DFT results

r²SCAN predicts that the neutral point defect V_{Mo} (next to 6 S) in Mo3S3Se2Te in #156 (relative to the pure elements, supercell of 36 atoms) (remark: doubtful: it includes the strain energy of another functional's geometry) has an energy of formation of 6.51 eV. PBEsol gives the Mg4NiO5 (100) surface in #12 (8.6 Å thick film) a total magnetic moment per atom of 0.20 Bohr magnetons per atom.